## aqueous conversion of [FeF3(H2O)3] (octahedral, sextet) to [FeF3(H2O)2] (trigonal bipyramidal, sextet), water gained or lost referenced to the liquid
PBE0-D3(BJ)/SMD//B3LYP-D4 with no outer waters results
remark: not checked against measurements
ΔG° at 25 °C: 3.5 kJ/mol

## aqueous conversion of [MoOF2(OH)(H2O)2] (distorted octahedral, doublet) to [MoOF2(OH)(H2O)] (trigonal bipyramidal, doublet), water gained or lost referenced to the liquid
LC-ωPBE-D3(BJ)/SMD//B3LYP-D4 with no outer waters results
remark: not checked against measurements; a structure keeps a stray imaginary mode
ΔG° at 25 °C: -1.8 kJ/mol

## the aqueous conversion of [MoO2(H2PO4)2(OH)(H2O)]⁻ (distorted octahedral, singlet, ligand bound by 2 phosphoryl O, protonated at phosphoryl O ×4) to [MoO2(HPO4)(H3PO4)(OH)]⁻ (octahedral, singlet, ligand bound by 3 phosphoryl O, protonated at phosphoryl O ×4), balanced by liquid water; ligand, in any protonation state: phosphate
LC-ωPBE-D3(BJ)/SMD//B3LYP-D4 with no outer waters results
remark: not checked against measurements
ΔG° at 25 °C: 2.9 kJ/mol

## aqueous conversion of [Zr(O2)(OH)3(H2O)]⁻ (roughly trigonal prismatic, singlet, ligand bound by 2 O) to [Zr(HO2)(OH)4]⁻ (trigonal prismatic, singlet, ligand bound by 1 O and 1 OH, protonated at coordinated O), balanced by liquid water; ligand, in any protonation state: peroxide
LC-ωPBE-D3(BJ)/SMD//B3LYP-D4 with no outer waters results
remark: not checked against measurements
ΔG° at 25 °C: 13.0 kJ/mol

## the aqueous conversion of [Ni(C6H6NO6)(H2O)2]⁻ (octahedral, triplet, ligand bound by 1 amine N and 3 carboxyl O) to [Ni(C6H6NO6)(H2O)3]⁻ (octahedral, triplet, ligand bound by 1 amine N and 2 carboxyl O), balanced by liquid water; ligand, in any protonation state: nitrilotriacetate
r²SCAN-D4/SMD//B3LYP-D4 with no outer waters results
remark: not checked against measurements
ΔG° at 25 °C: 21.1 kJ/mol

## the aqueous conversion of [Ru(C2H7NO)(H2O)4]²⁺ (octahedral, singlet, ligand bound by 1 alcohol OH and 1 amine N, protonated at coordinated alcohol O) to [Ru(C2H7NO)(H2O)5]²⁺ (octahedral, singlet, ligand bound by 1 amine N, protonated at alcohol O), balanced by liquid water; ligand, in any protonation state: ethanolamine
ωB97M-V/SMD//B3LYP-D4 with no outer waters results
remark: not checked against measurements
ΔG° at 25 °C: 19.0 kJ/mol

## aqueous conversion of [TiO(NH3)(H2O)4]²⁺ (octahedral, singlet) to [TiO(NH3)(H2O)5]²⁺ (pentagonal bipyramidal, singlet), water gained or lost referenced to the liquid
PBE0-D3(BJ)/SMD//B3LYP-D4 with no outer waters results
remark: not checked against measurements
ΔG° at 25 °C: 32.9 kJ/mol

## the aqueous conversion of [Fe(NH3)5(H2O)]²⁺ (octahedral, quintet) to [Fe(NH3)5(H2O)]²⁺ (octahedral, singlet)
LC-ωPBE-D3(BJ)/SMD//B3LYP-D4 with no outer waters results
remark: not checked against measurements
ΔG° at 25 °C: 65.4 kJ/mol

## aqueous conversion of [Mn(C2H2N3)(H2O)5]⁺ (octahedral, sextet, ligand bound by 1 ring N) to [Mn(C2H2N3)(H2O)4]⁺ (trigonal bipyramidal, sextet, ligand bound by 1 ring N), balanced by liquid water; ligand, in any protonation state: 1,2,4-triazole
r²SCAN-D4/SMD//B3LYP-D4 with no outer waters results
remark: not checked against measurements
ΔG° at 25 °C: 12.1 kJ/mol

## the aqueous conversion of [Ru(C2H3O2)2(H2O)4]⁺ (octahedral, doublet, ligand bound by 2 carboxyl O) to [Ru(C2H3O2)(C2H4O2)(OH)(H2O)3]⁺ (octahedral, doublet, ligand bound by 2 carboxyl O, protonated at carboxyl O), balanced by liquid water; ligand, in any protonation state: acetate
LC-ωPBE-D3(BJ)/SMD//B3LYP-D4 with no outer waters results
remark: not checked against measurements
ΔG° at 25 °C: 3.6 kJ/mol

## aqueous conversion of [Ba(HO2)(H2O)8]⁺ (capped square antiprismatic, singlet, ligand bound by 1 O, protonated at O) to [Ba(HO2)(H2O)7]⁺ (square antiprismatic, singlet, ligand bound by 1 O, protonated at O), balanced by liquid water; ligand, in any protonation state: peroxide
PBE0-D3(BJ)/SMD//B3LYP-D4 with no outer waters results
remark: not checked against measurements
ΔG° at 25 °C: -4.1 kJ/mol

## aqueous conversion of [Mn(OH)(H2O)5]⁺ (octahedral, sextet) to [Mn(OH)(H2O)3]⁺ (tetrahedral, sextet), water gained or lost referenced to the liquid
ωB97M-V/SMD//B3LYP-D4 with no outer waters results
remark: not checked against measurements
ΔG° at 25 °C: 22.2 kJ/mol

## aqueous conversion of [Y(SO4)(H2O)7]⁺ (square antiprismatic, singlet, ligand bound by 1 sulfuryl O) to [Y(SO4)(H2O)6]⁺ (square antiprismatic, singlet, ligand bound by 2 sulfuryl O), balanced by liquid water; ligand, in any protonation state: sulfate
r²SCAN-D4/SMD//B3LYP-D4 with no outer waters results
remark: not checked against measurements
ΔG° at 25 °C: 1.3 kJ/mol

## aqueous conversion of [Ce(O2)(H2O)6]²⁺ (distorted dodecahedral, singlet, ligand bound by 2 O) to [Ce(O2)(H2O)7]²⁺ (tricapped trigonal prismatic, singlet, ligand bound by 2 O), balanced by liquid water; ligand, in any protonation state: peroxide
LC-ωPBE-D3(BJ)/SMD//B3LYP-D4 with no outer waters results
remark: not checked against measurements; a structure keeps a stray imaginary mode
ΔG° at 25 °C: 11.2 kJ/mol

## aqueous conversion of [Hf(C3H2O4)2(H2O)3] (capped trigonal prismatic, singlet, ligand bound by 4 carboxyl O) to [Hf(C3H2O4)2(H2O)4] (square antiprismatic, singlet, ligand bound by 4 carboxyl O), balanced by liquid water; ligand, in any protonation state: malonate
ωB97M-V/SMD//B3LYP-D4 with 12 explicit outer waters and a learned potential's vibrations results
remark: not checked against measurements; unsure by about 10 kJ/mol
ΔG° at 25 °C: 22.0 kJ/mol

## aqueous conversion of [TaF(OH)4(H2O)] (octahedral, singlet) to [TaOF(OH)2(H2O)2] (octahedral, singlet), water gained or lost referenced to the liquid
r²SCAN-D4/SMD//B3LYP-D4 with no outer waters results
remark: not checked against measurements
ΔG° at 25 °C: 7.5 kJ/mol

## aqueous conversion of [Ta(H2NSO3)(OH)4(H2O)] (distorted octahedral, singlet, ligand bound by 1 sulfuryl O) to [Ta(H2NSO3)(OH)4] (octahedral, singlet, ligand bound by 1 amide N and 1 sulfuryl O), balanced by liquid water; ligand, in any protonation state: sulfamate
r²SCAN-D4/SMD//B3LYP-D4 with no outer waters results
remark: not checked against measurements
ΔG° at 25 °C: 18.3 kJ/mol

## the aqueous conversion of [SnF3(OH)(H2O)2] (octahedral, singlet) to [SnF3(OH)(H2O)3] (pentagonal bipyramidal, singlet), balanced by liquid water
LC-ωPBE-D3(BJ)/SMD//B3LYP-D4 with no outer waters results
remark: not checked against measurements
ΔG° at 25 °C: 37.1 kJ/mol

## the aqueous conversion of [Hf(C2H5NO2)(OH)2(H2O)3]²⁺ (distorted pentagonal bipyramidal, singlet, ligand bound by 2 carboxyl O, protonated at amine N) to [Hf(C2H5NO2)(OH)2(H2O)3]²⁺ (octahedral, singlet, ligand bound by 1 carboxyl O, protonated at amine N), ligand, in any protonation state: glycinate
r²SCAN-D4/SMD//B3LYP-D4 with no outer waters results
remark: not checked against measurements
ΔG° at 25 °C: -5.8 kJ/mol

## aqueous conversion of [Co(C2H7NO)(OH)(H2O)3]⁺ (octahedral, quartet, ligand bound by 1 alcohol OH and 1 amine N, protonated at coordinated alcohol O) to [Co(C2H7NO)(OH)(H2O)2]⁺ (trigonal bipyramidal, quartet, ligand bound by 1 alcohol OH and 1 amine N, protonated at coordinated alcohol O), balanced by liquid water; ligand, in any protonation state: ethanolamine
r²SCAN-D4/SMD//B3LYP-D4 with no outer waters results
remark: not checked against measurements
ΔG° at 25 °C: 0.4 kJ/mol

## aqueous conversion of [Ti(C6H4O2)(OH)2(H2O)2] (distorted octahedral, singlet, ligand bound by 2 phenolic O) to [Ti(C6H4O2)(OH)2(H2O)] (trigonal bipyramidal, singlet, ligand bound by 2 phenolic O), balanced by liquid water; ligand, in any protonation state: catecholate
PBE0-D3(BJ)/SMD//B3LYP-D4 with no outer waters results
remark: not checked against measurements
ΔG° at 25 °C: 0.2 kJ/mol

## aqueous conversion of [Zr(C2H3O2)2(OH)2(H2O)] (pentagonal bipyramidal, singlet, ligand bound by 4 carboxyl O) to [Zr(C2H3O2)2(OH)2(H2O)2] (octahedral, singlet, ligand bound by 2 carboxyl O), balanced by liquid water; ligand, in any protonation state: acetate
ωB97M-V/SMD//B3LYP-D4 with 12 explicit outer waters and a learned potential's vibrations results
remark: not checked against measurements; unsure by about 10 kJ/mol
ΔG° at 25 °C: 1.0 kJ/mol

## aqueous conversion of [Fe(C6H5N3)(H2O)5]²⁺ (octahedral, quintet, ligand bound by 1 ring N, protonated at ring N) to [Fe(C6H5N3)(H2O)4]²⁺ (trigonal bipyramidal, quintet, ligand bound by 1 ring N, protonated at ring N), balanced by liquid water; ligand, in any protonation state: benzotriazole
ωB97M-V/SMD//B3LYP-D4 with no outer waters results
remark: not checked against measurements
ΔG° at 25 °C: 17.4 kJ/mol

## the aqueous conversion of [Ba(H2O)9]²⁺ (capped square antiprismatic, singlet) to [Ba(H2O)7]²⁺ (capped trigonal prismatic, singlet), balanced by liquid water
PBE0-D3(BJ)/SMD//B3LYP-D4 with no outer waters results
remark: not checked against measurements
ΔG° at 25 °C: -3.0 kJ/mol